Calculated properties

1. zinc-blende GaAs (F-43m), B on Ga's site next to a vacancy of Ga, charge 0, spin 3/2, about Cs symmetry, nucleus: As with 3 Ga at 2.45 to 2.46 Å, 4.33 Å from the atom with the most spin: hybrid DFT (HSE06) (remark: the ground state is unsure) local spin population from Voronoi analysis 0.571 electrons, site-projected net spin of s character (PAW sphere) 0.020 electrons, p-projected spin magnetization within the atom's PAW sphere 0.280 electrons
2. H adsorbed on clean Au(100), coverage 8.9 nm⁻², 1.34 nm² supercell: r²SCAN+rVV10 (remark: from a provisional projection) baseline mean ICOHP per surviving Au–Au back bond, prior to modification, surface Au that goes on to bond 1 added H -0.71 eV, ICOHP_avg,after of retained Au–Au back bonds for surface Au coordinated by 1 added H -0.66 eV
3. monoclinic Ga2O3, complex formed by Ga-site Si and Ga-site Zn, net charge +1, electron spin 1/2, host Ga sites with 4 bonds to O averaging 1.84 Å and 4 averaging 1.84 Å, symmetry close to C1: PBEsol on HSE06 geometries total spin population on the Ga atoms -0.01 electrons, total spin population on the O atoms 1.00 electrons, total spin population on the Si atoms 0.00 electrons, total spin population on the Zn atoms 0.01 electrons
4. amorphous oxide of Ga and Zn in the atomic ratio 1:2, O atom (bonded to 1 Ga and 2 Zn; 3.38 Å from the defect) at interstitial H (charge -1; as H on metal; nearest metals Zn at 1.7 Å, Zn at 1.7 Å, Zn at 2.6 Å, Ga at 2.7 Å and Zn at 2.7 Å): DFT (r2SCAN) (remark: such values missed their lab check; a learned potential made the glass; usually not the lowest form at this charge) ¹⁷O quadrupole coupling constant (C_Q) 4.93 MHz, quadrupole asymmetry parameter η 0.51
5. alpha-Al2O3, complex formed by O-site F and an O vacancy, spin-polarized, total moment 1 μB at charge state 0 and 0 μB at charge state -1: DD-r²SCAN (remark: such values missed their lab check) reorganization energy in charge state 0, from the optimized geometry of charge state -1 1.41 eV, S (q = 0, from the q = -1 geometry) 21, effective harmonic phonon energy of the q = 0 potential energy curve in the 0/-1 configuration coordinate diagram 58 meV, reorganization energy in charge state -1, from the optimized geometry of charge state 0 1.40 eV, S (q = -1, from the q = 0 geometry) 21, effective harmonic phonon energy of the q = -1 potential energy curve in the 0/-1 configuration coordinate diagram 59 meV
6. monoclinic HfO2, complex formed by Hf-site Nb and Hf-site Sc, charge -1, spin 1/2, about C1 symmetry, nucleus: Hf with 7 O at 2.05 to 2.26 Å, 3.29 Å from the atom with the most spin: r²SCAN on HSE06 geometries (remark: hardly checked against measurements for such a metal; the isotropic part lacks core polarization) ¹⁷⁷Hf isotropic hyperfine parameter a_iso 7.30 MHz, dipolar ¹⁷⁷Hf hyperfine coupling constant T (A∥ = a_iso + 2T) 0.26 MHz
7. zinc-blende CSi, complex formed by a C-on-Si antisite and a C-on-Si antisite, 3C polytype, charge +1, spin 1/2, about Cs symmetry, nucleus: C with 4 C at 1.57 to 1.67 Å, part of the defect, 1.57 Å from the atom with the most spin: PBEsol on HSE06 geometries A_iso(¹³C) -17.4 MHz, ¹³C anisotropic hyperfine parameter b (A∥ = a + 2b) 0.86 MHz, local spin population from Voronoi analysis 0.001 electrons
8. an O vacancy near the interface of orthorhombic Hf0.5Zr0.5O2(100) on amorphous Al2O3, 2.3 Å into the amorphous Al2O3 from interface 1, total charge 0, reaction: the O vacancy + H2 → 2 H on its cations: RPBE + transition-state theory with a kT/h prefactor (remark: one path at one site in one model; not checked against measurements) order of magnitude, log10(k/s⁻¹), of the forward rate with zero-point vibrational energy correction at 125 °C 2.9, order of magnitude, log10(k/s⁻¹), of the forward rate with zero-point vibrational energy correction at 400 °C 7.2, log10 of the ZPE-corrected reverse rate constant in s⁻¹ at 125 °C -11.1, log10 of the ZPE-corrected reverse rate constant in s⁻¹ at 400 °C -1.0
9. CH3(ad) → CH2(ad) + H(ad) on Al3Sc(111) (Al/Sc-terminated) with CH3 precoverage 8.6 nm⁻², supercell area of 1.16 nm²: optB88-vdW//rev-vdW-DF2 (remark: not checked against measurements) ΔE_rxn (species adsorbed separately) -0.21 eV
10. clean (111) surface of iridium, band of the antisymmetric Ir-O stretch of O bonded to three Ir (2 modes per cell) at the reacting site after the step MoO2Cl2 → MoOCl2* + O*, 1.0 nm² surface cell: DFT-PBEsol (remark: such values missed their lab check in r2SCAN+rVV10; the product may have lower forms) intensity-weighted band center in the harmonic approximation 365 1/cm
11. CH3(ads) on (Al,Ir)-terminated IrAl(110) with CH2CHCH2(ads) already present at 2.9 nm⁻², supercell area of 1.02 nm²: rev-vdW-DF2 total net Bader charge summed over the adsorbate atoms -0.23 e, ΔWF on adsorption -0.05 eV, highest harmonic vibrational frequency of the adsorbate 3012 1/cm
12. the reaction (CH3)2NNH2* → N(CH3)2* + NH2* on Ru(0001) precovered with 2.0 CH2CHCHCH2 per nm², 1.02 nm² cell: rev-vdW-DF2 (remark: this method missed its lab check on clean surfaces' barriers) activation energy from the adsorbed reactant 0.28 eV, transition-state destabilization relative to the clean surface, both energies referenced to the gas (positive = less stable) 0.55 eV